Formula & Symmetry & Case & Theory & Result \\
\hline
tetragonal BaEu4La & P4/mmm & - & SevenNet-l3i5 (machine-learned potential) & lowest optical phonon at the zone centre (negative if imaginary) 22.93 cm⁻¹ \\
rhombohedral Pb3GeO6 & R-3 & lattice parameters set to Pb3SnO6 values & AM05 & calculated smallest direct gap 0.527 eV \\
MnOsAl & P4/nmm & -1% uniaxial strain along [100] & hybrid DFT (HSE06) & density of states within about 0.2 eV of the Fermi level 0.455 states/eV per atom; energy relative to the unstrained cell 1.083 meV/atom; uniaxial stress, positive in tension -3.240 GPa \\
Al2NP & Pmc21 & at 8 GPa & r2SCAN+D3(BJ) & volume 14 Å³/atom \\
tetragonal Au2CdSiTe4 & I-42m & - & hybrid DFT (HSE06) & volume 31 Å³/atom \\
B1 MgSe & - & +1.5% (110) biaxial strain & DFT (r2SCAN) & energy relative to the unstrained cell 4.031 meV/atom; mean in-plane stress, positive in tension 2.101 GPa \\
hexagonal NiCo2SiGe & P-6m2 & P = 6 GPa & DFT (PBEsol) & volume 12 Å³/atom \\
rhombohedral AgAl4 & R-3m & under uniaxial strain of +1% in the [11-20] direction & DFT (PBEsol) & lowest optical phonon at the zone centre (negative if imaginary) 75.25 cm⁻¹ \\